DFT results

P2SSc6Te3 (P-1, triclinic), substitutional selenium impurity at the phosphorus site, 1 in 6; SG4; ΔE_sub: -0.07 eV
Ti2TaRu6Al3 intermetallic (P-3m1, trigonal); DFT-PBEsol; density of states within about 0.4 eV of the Fermi energy: 0.680 states/eV per atom
TiPtGa (P63/mmc), (11-20) surface, 8.7 Å film; HSEsol; WF: 4.92 eV
Cd3Hg2SeTe4 (R3m), (11-20) surface, 9.1 Å film; DFT-r2SCAN; EA: 4.06 eV
zinc mercury telluride (Zn5HgTe6) (P31m, trigonal); MACE-MPA-0+D3(BJ) (machine-learned potential); bulk modulus B0: 51 GPa
Cu2Pd8Pt intermetallic (C2/m, monoclinic); MS1; computed band gap: 0.00 eV
Y6As2PS3 (P-1), Se substituting for S (site 2 of 2), 1 in 9; DFT-r2SCAN; ΔE_sub: 0.48 eV
RuNi4Al5 intermetallic (C2/m, monoclinic), (100) facet, 11.8 Å film; HISS (remark: doubtful: it includes the strain energy of another functional's geometry); surface energy per unit area: 2.06 J/m²